Computed values

We ran r²SCAN on Mn₂Te₃ [P2₁/m] and found that its shear elastic modulus is 15.1 GPa, its Young modulus is 39.7 GPa, its Poisson's ratio is 0.32, its density is 6.12 g/cm3, its bulk modulus is 36.4 GPa and its universal anisotropy index (5G_V/GR + KV/KR − 6) is 0.22.

When UCI [C2/m] is calculated with r2SCAN+rVV10, the DOS at the Fermi level (SOC included) is 0.47 per eV per atom.

When BiRhTe [Pmn2₁] is calculated with r²SCAN, the width of the hyperbolic frequency range is 0.04 eV and the avg. Im ε_inter for λ from 800 to 2500 nm is 16.

When LaVNiP₂ [I4̄m2] is calculated with r²SCAN, the intensity reflection coefficient at 450 nm is 46 %, the intensity reflection coefficient at 550 nm is 45 %, the intensity reflection coefficient at 633 nm is 50 % and the intensity reflection coefficient at 650 nm is 52 %.

When Rb₃U₃VS₈ [R3̄m] is calculated with r2SCAN+rVV10, the DOS at EF is 0.24 per eV per atom.

When Rb₂ZrCl₈ [C2/m] is calculated with r2SCAN+rVV10, the magnitude of the Zr quadrupole coupling constant is 8.49 MHz and the Zr NQR frequency ν_NQR (highest line) is 2.49 MHz.

We ran r²SCAN on GdOs3O9 [P21/m] and found that its formation energy is -1.64 eV per atom.

We ran r2SCAN+U on ThPuO₄ [R3̄m] and found that its mean Bader charge on thorium atoms is 2.77 e, its mean Bader charge on plutonium atoms is 2.52 e and its mean Bader charge on oxygen atoms is -1.32 e.